First-principles data

Within PET-OMat-S (machine-learned potential), Nb1 Pt1 S2 Se2 [Pm, No. 6] (remark: doubtful: it includes the strain energy of another functional's geometry) is found to have a formation energy per atom of -0.6 eV/atom. Within GGA-PBEsol, Li4ZnN2 [R-3m] is found to have a formation energy per atom of -0.5 eV/atom.